DFT results

| crystal | case | functional | remark | result |
|---|---|---|---|---|
| V_O + 2 F near the a-HfO2/a-InGa3Zn2O8 interface | at a depth of 2.0 Å in amorphous HfO2 from interface 1 | HISS | one site in one model; a metastable level in HSE06; the same calculation in HSE06 missed its lab check | (+1/0) charge transition level above the VBM of amorphous InGa3Zn2O8 1.87 eV |
| interstitial O atom in the vicinity of the a-Al2O3/a-InGa3Zn2O8 interface | 2.9 Å inside a-Al2O3 from interface 2, Al coordination number 4 (q = +2) and 3 (q = -2) | HISS | one site in one model; the defect moves or rebonds away from this site; the same calculation in HSE06 missed its lab check | (+2/0) charge transition level above the VBM of amorphous InGa3Zn2O8 1.32 eV |